Formula  Space group  Functional  Remark  Cs₂AgTlF₆–Cs₂AgTlCl₆ mixing energy (Fm-3m endmembers as reference) [meV/atom]
Cs₂AgTlCl₄F₂  I4/mmm  r2SCANh  doubtful: the cell and its end members may not have kept one structure  29.35
Cs₂AgTlCl₂F₄  I4/mmm  LDA  doubtful: it includes the strain energy of another functional's geometry  58.35
Cs₂AgTlCl₅F  I4mm  r2SCANh  doubtful: the cell and its end members may not have kept one structure  17.31